Simulation summary

When bis(ethylcyclopentadienyl)ruthenium adsorbed on a full inhibitor layer of butanoic acid (bound by nPrCOOH + OH* → C4H7O2* + H2O; 3.4 per nm²) on a-SiO2 with an OH site density of 4.1 sites/nm² (1.45 nm² surface unit cell, gas-phase pressure of 10 Pa) is calculated with transition-state theory on ωB97M-V//r2SCAN+rVV10 (remark: not checked against measurements; one patch of a glass that a learned potential made; the slab has a lower form; with estimated vibrations), the log10 of the equilibrium fractional coverage by the intact molecule, ignoring reactions (250 °C) is -5.6.